Compound, Case, Functional, Remark, Result
an O vacancy with added 2 F near the interface of amorphous Hf0.5Zr0.5O2 on amorphous SiO2, 1.2 Å into the amorphous Hf0.5Zr0.5O2 from interface 1, HISS, one site in one model; a nearby site is lower; a lower state of another sort isn't counted; a lower structure may be missing; includes a wider rearrangement of the stack; not checked against measurements, "energy of reaction for passivation, atoms referenced to F2 molecules, Fermi energy at midgap of a-Hf0.5Zr0.5O2 (negative = exothermic) -8.17 eV; passivation reaction energy ΔE (reactants 2 HF, product H2, negative if exothermic), E_F at amorphous Hf0.5Zr0.5O2 midgap -2.09 eV"
Si dangling bond (backed by two Si and one O) with added F near the interface of SiO2 on Si0.75Ge0.25(001) strained to Si, "0.8 Å deep in Si0.75Ge0.25, measured from interface 2", DFT-r2SCAN, "one site in one model; the site was built around H, so may be tight; a lower structure may be missing; not checked against measurements", "passivation energy referenced to molecular F2 (negative = exothermic, E_F at mid-gap of Si0.75Ge0.25) -4.98 eV; ΔE_pass for HF → 1/2 H2 passivation (exothermic < 0), E_F at midgap of Si0.75Ge0.25 -2.16 eV"